Simulation summary

formula	symmetry	system	method	result
CoPtB2	Amm2	-	PBEsol	lowest optical phonon at the zone centre (negative if imaginary) 174.7 cm⁻¹
ZrNi2Si2	I4/mmm	under biaxial strain of +2.4% in the (001) plane, other dimensions fixed	PBEsol	density of states within about 0.2 eV of the Fermi level 0.571 states/eV per atom; energy relative to the unstrained cell 17.62 meV/atom; mean in-plane stress, positive in tension 8.369 GPa